DFT results

DFT-HSE06 gives trigonal AgIn(BF₄)₂ (space group No. 147) a calculated band gap of 5.00 eV.

DFT-HSE06 predicts that trigonal CsDyMnCl₆ (space group No. 149) (remark: 4f levels left out) has a calculated band gap of 5.48 eV.

DFT-HSE06 gives rhombohedral YRhF₆ (space group No. 148) a calculated band gap of 4.49 eV.

DFT-r2SCAN predicts that monoclinic CmCO (space group No. 12) has a calculated band gap of 2.35 eV.

DFT-HSE06 gives triclinic C₇H₁₃ClN₂O (space group No. 2) a calculated band gap of 4.20 eV.

DFT-r2SCAN predicts that cubic Sc₃GaO (space group No. 221) has a calculated band gap of 0.00 eV.

DFT-HSE06 predicts that triclinic C₂₆H₃₂N₈O₆S₂ (space group No. 2) has a calculated band gap of 3.62 eV.

DFT-HSE06 predicts that monoclinic Zr₅CS₅ (space group No. 12) has a calculated band gap of 0.00 eV.